Simulation summary

compound & space group & functional & volume per atom [A^3/atom] \\
\hline
LiAg$_3$Al$_4$O$_8$ & C2 & MACE-MPA-0 (machine-learned potential) & 13.0 \\